We ran r²SCAN on Li7MgB7 in P-6m2 and found that its resistivity ρ at 300 K is 11.0 micro-ohm cm.
When ThRuSi3 in I4mm is calculated with r²SCAN, the resistivity ρ at 300 K is 28.0 micro-ohm cm.